Simulation summary

| Compound | Symmetry | System | Method | Remark | Bulk elastic modulus [GPa] | experiment |
|---|---|---|---|---|---|---|
| cubic perovskite NpBaO3 | - | - | r²SCAN | doubtful | 134 | - |
| Mg2Pu | Fd-3m | - | DFT-LDA | - | 42 | - |
| GaIn6As7 | R3 | constrained to the In6GaP7 lattice | MACE-MPA-0 (machine-learned potential) | - | 84 | - |
| Ag3Ti | I4/mmm | - | r²SCAN | - | 113 | - |
| NbAl3 | Pm-3m | - | MACE-MPA-0 (machine-learned potential) | - | 113 | - |
| NbO2 | C2/m | - | GGA-PBEsol | - | 178 | NbO2 (tetragonal, I41/a): bulk modulus = 234.19 GPa (296 K, isothermal, Hill average from single-crystal constants, ultrasonic pulse) |
| Sr2CuSb | Fm-3m | on the lattice of Sr2AuSb | GGA-PBEsol | - | 35 | - |
| Rb2PbHfSe4 | P1 | - | PET-MAD-S 1.6 (machine-learned potential) | - | 37 | - |
| Nb2TiCrN4 | Imma | - | SevenNet-l3i5 (machine-learned potential) | - | 260 | - |
| Cu2YLaO4 | P-3m1 | - | WC | - | 116 | - |
| Cd2Rh3Ba | P6/mmm | - | GGA-PBEsol | - | 110 | - |
| Rh3HfB | Pm-3m | - | CHGNet 0.3.0 (machine-learned potential) | - | 222 | - |